{"formula": "one Mn atom on suspended graphene with a hexa-vacancy comprising one hexagonal ring", "xc": "HSE06+rVV10 on r2SCAN+rVV10 geometries", "remark": "the same calculation in r2SCAN+rVV10 missed its lab check", "adsorption energy at the most stable site, relative to the isolated atom (positive = bound) [eV]": 5.94, "most favourable site energy, adatom on the perfect sheet taken as zero [eV]": -5.91}
{"formula": "single Cs atom on free-standing monolayer 1H-MoS2 with one S of the top layer substituted by O", "xc": "HSE06+rVV10 on r2SCAN+rVV10 geometries", "remark": "the same calculation in r2SCAN+rVV10 missed its lab check", "adsorption energy at the most stable site, relative to the isolated atom (positive = bound) [eV]": 2.69, "transition-state energy for penetration relative to the free atom [eV]": 9.85, "most favourable site energy, adatom on the perfect sheet taken as zero [eV]": -0.51, "E_TS for penetration vs. adatom on the pristine sheet [eV]": 12.03}
{"formula": "individual Ga atom on a free-standing 1H-WSe2 membrane with a hole of one W atom and the six Se atoms bonded to it", "xc": "HSE06+rVV10 on r2SCAN+rVV10 geometries", "remark": "the same calculation in r2SCAN+rVV10 missed its lab check; the empty opening is metastable", "adsorption energy at the most stable site, relative to the isolated atom (positive = bound) [eV]": 5.63, "most favourable site energy, adatom on the perfect sheet taken as zero [eV]": -4.73}
{"formula": "one Cl atom on free-standing pristine hexagonal bilayer SiO2", "xc": "RPBE-D3(0) on r2SCAN+rVV10 geometries", "remark": "barely checked against measurements", "adsorption energy at the most favorable site (isolated-atom reference, positive if exothermic) [eV]": 0.19, "energy relative to ½ Cl2 (at its deepest site) [eV]": 1.11}
{"formula": "one Fe adatom on defective free-standing monolayer 1T-PtSe2 (one Pt vacancy)", "xc": "RPBE on r2SCAN+rVV10 geometries", "remark": "the same calculation in r2SCAN+rVV10 missed its lab check; may not be converged; the atom pulls one of the sheet's from its place; a much deeper state that heals the lattice may be missing", "adsorption energy at the most stable site, relative to the isolated atom (positive = bound) [eV]": 6.48, "most favourable site energy, adatom on the perfect sheet taken as zero [eV]": -4.84}
{"formula": "one Au atom adsorbed on 2% biaxially tensile-strained free-standing pristine monolayer 1H-WSe2", "xc": "rev-vdW-DF2 on r2SCAN+rVV10 geometries", "remark": "the same calculation in r2SCAN+rVV10 missed its lab check", "adsorption energy at the most stable site, relative to the isolated atom (positive = bound) [eV]": 0.87, "transition-state energy for penetration relative to the free atom [eV]": 2.33}
{"formula": "isolated Li atom on unsupported graphene with a 21.8° tilt GB made up of five- and seven-membered rings", "xc": "rev-vdW-DF2 on r2SCAN+rVV10 geometries", "remark": "the same calculation in r2SCAN+rVV10 missed its lab check", "adsorption energy at the most stable site, relative to the isolated atom (positive = bound) [eV]": 1.74, "transition-state energy for penetration relative to the free atom [eV]": 1.69, "most favourable site energy, adatom on the perfect sheet taken as zero [eV]": -0.43, "E_TS for penetration vs. adatom on the pristine sheet [eV]": 3.00}
{"formula": "isolated Y atom on substrate-free 1H-WS2 single layer with two side-by-side through-thickness S divacancies", "xc": "HSE06+rVV10 on r2SCAN+rVV10 geometries", "remark": "the same calculation in r2SCAN+rVV10 missed its lab check; a lower state that displaces an atom of the sheet isn't counted", "adsorption energy at the most stable site, relative to the isolated atom (positive = bound) [eV]": 5.87, "most favourable site energy, adatom on the perfect sheet taken as zero [eV]": -4.03}